Q: What does r2SCAN meta-GGA give for Zr6TiVN2 (space group Cm)?
A: The heat of formation is -0.7 eV atom⁻¹.